Calculated properties

crystal; system; theory; remark; result
thermal ALD of Ti5Si3 on Si/Ti-terminated Ti5Si3(0001) from Ti(C6H6)2, then SiCl4, then H2; doses: 10 Pa for 2 s then 100 Pa for 10 s then 100 Pa for 10 s, with 5 s purges; a mean-field microkinetic model on r2SCAN+rVV10//rev-vdW-DF2 (worse than guessing on published processes); "this model missed its lab check; growth from the precursor alone may be false; the model has no sink for the precursor's carbon, so any that stays limits growth; some by-products' volatility is assumed; etching; that may be false, as this functional puts deposition too far uphill"; "net Si GPC at 300 °C -0.28 atoms/nm²; net Ti GPC at 300 °C -0.47 atoms/nm²"
thermal ABC-type ALD of NiSi2 (A = Ni(CH2CHCH2)2, B = SiHCl3, C = H2) on Si-terminated NiSi2(111); doses: 10 Pa for 2 s then 100 Pa for 10 s then 100 Pa for 10 s, with 5 s purges; a mean-field microkinetic model on r2SCAN+rVV10//rev-vdW-DF2 (worse than guessing on published processes); "this model missed its lab check; growth from the precursor alone may be false; the model has no sink for the precursor's carbon, so any that stays limits growth; saturation is unsure, as dense layers rebuild the surface; unlimited, CVD-like growth from an endless supply of gas, off the film's composition, with solid C favoured"; net Si GPC at 300 °C 0.00 atoms/nm²
thermal TiSi2 ALD on Si-terminated C49-TiSi2(021) (a < c < b) using Ti(C6H6)2/Si2H6 cycles; doses: 10 Pa for 2 s then 100 Pa for 10 s, with 5 s purges; a mean-field microkinetic model on rev-vdW-DF2 (worse than guessing on published processes); "this model missed its lab check; growth from the precursor alone may be false; the model has no sink for the precursor's carbon, so any that stays limits growth; no growth of TiSi2, with solid SiC favoured; that may be false, as this functional puts deposition too far uphill; the lack of growth may be false, as a ligand can't leave in the model"; "net Si GPC at 100 °C 0.00 atoms/nm²; net Ti GPC at 100 °C 0.00 atoms/nm²"
TiSi-on-TiSi(210) thermal ALD (Si-terminated surface, b < c < a) with Ti(C6H6)2 in the first half-cycle and SiH2Cl2 in the second; doses: 10 Pa for 2 s then 100 Pa for 10 s, with 5 s purges; a mean-field microkinetic model on RPBE//rev-vdW-DF2 (worse than guessing on published processes); "this model missed its lab check; the model has no sink for the precursor's carbon, so any that stays limits growth; some by-products' volatility is assumed; no growth of TiSi; that may be false, as this functional puts deposition too far uphill"; "net Si GPC at 100 °C 0.00 atoms/nm²; net Ti GPC at 100 °C 0.00 atoms/nm²; net Si GPC at 200 °C 0.00 atoms/nm²; net Ti GPC at 200 °C 0.00 atoms/nm²; net Si GPC at 300 °C 0.00 atoms/nm²; net Ti GPC at 300 °C 0.00 atoms/nm²"